Computed values

| Crystal | Space group | Method | Result |
|---|---|---|---|
| MoCs$_3$Br$_7$ | Cm, monoclinic | HSE06 | computed smallest valence-to-conduction band separation at the same k-point 1.38 eV |
| Pt$_2$PdSr$_2$ | Immm, orthorhombic | r2SCAN | Fermi-level density of states 0.40 per eV per atom |
| GaTlNaBr$_3$ | P2$_1$/m, monoclinic | r²SCAN+rVV10 | mean Bader charge on sodium atoms 0.87 e; mean Bader charge on thallium atoms 0.67 e; mean Bader charge on gallium atoms 0.56 e; mean Bader charge on bromine atoms -0.70 e |
| WTlAsO$_6$ | Ima2, orthorhombic | r2SCAN | b-axis hole effective mass 2.1 m_e; hole effective mass along a 4.5 m_e; effective mass of holes in the c direction 4.9 m_e |
| Al$_{13}$La$_4$ | C2/m, monoclinic | r2SCAN | plasma frequency 2.64 eV; RMS Fermi velocity 4.52 ×10⁵ m/s; λ × ρ$_0$ 34.1 ×10⁻¹⁶ Ω m²; minimum plasma energy ħω_p 2.23 eV; ω$_p$,max 3.07 eV; resistivity scaling figure of merit ρλ for the best axis 24.9 ×10⁻¹⁶ Ω m² |
| cation-ordered wurtzite WZn$_3$N$_4$ | - | r2SCAN | b-axis hole effective mass 1.3 m_e; effective mass of holes in the c direction 1.7 m_e; hole effective mass along a 1.8 m_e |
| stillwellite-type BaBPO$_5$ | - | r²SCAN with spin–orbit coupling | valence-band spin-splitting energy 0.00 meV; conduction-band spin splitting 0.00 meV |
| EuSr$_3$Cl$_8$ | I4/mmm, tetragonal | r²SCAN+rVV10 shifted to the HSE06 gap | RI (long-wavelength limit) 1.67; electronic contribution to the dielectric constant 2.78; optical constant n at 589 nm 1.69; static electronic birefringence 0.000; Δn at 589 nm 0.000; ν$_d$ 49 |